We ran r²SCAN on an O atom (bonded to 2 In, 1 Ga and 1 Zn; 2.65 Å from the defect) at an O vacancy holding one H (charge -1; as H on metal; the missing O was bonded to 1 In, 1 Ga and 2 Zn; nearest metals Zn at 1.7 Å, Ga at 2.0 Å, Zn at 2.3 Å, In at 2.5 Å and Zn at 3.2 Å) in amorphous InGaZnO₄ with a low mass density of 4.75 g cm⁻³ (remark: such values missed their lab check; a learned potential made the glass; it may ionize in a larger cell; metals trap two of the electrons, and in HSE06 such forms are almost never as stable as charge +1) and found that its ¹⁷O quadrupole coupling constant (C_Q) is 2.52 MHz and its η (EFG) is 0.23.